Mg2GaPN4 (Pmn21) was studied in DD-r2SCANH with spin-orbit coupling, where its offset of the lowest direct gap above the band gap computed with DD-r²SCANH equals 0.00 eV.
Within PBE0, Zn7MnHf8F48 (R-3) is found to have a ΔEf of -3.46 eV atom⁻¹.
Within the study of a defect (r2SCAN, against HSE06's band edges, with one trapped carrier's self-interaction removed), the point defect As_O in silver metaborate (Cc) is found to have a defect formation enthalpy at mid-gap EF under the growth conditions most favourable to the defect of 7.66 eV and a defect formation energy at mid-gap on the lowest-energy site under the most favorable growth conditions of 7.66 eV.
A (1 0 3) slab of LaNi2Ga5 (Immm) was studied in PET-MAD, on structures that it relaxed and DFT didn't (remark: on (103), S next to Ga and La, H to La and Ni), where its dissociative adsorption energy of H2S with fragments on neighboring sites, relaxed and evaluated with a machine-learned potential equals -1.55 eV.
A (1 0 0) slab of Ba4In2Te2S5 (P4/mbm) was studied in DFT-r2SCAN, where its specific surface energy equals 0.46 J m⁻².
hexagonal GeSb4Te7 (P-3m1) (no spin) was studied in r2SCAN+D4, where its mean atomic volume equals 31.9 Å³ per atom.
Pd4Cu (I4/mmm) was studied in DFT-r2SCAN, where its bulk modulus equals 180 GPa.
ZrPd2Si2 (I4/mmm) was studied in DFT-r2SCAN, where its bulk modulus equals 173 GPa.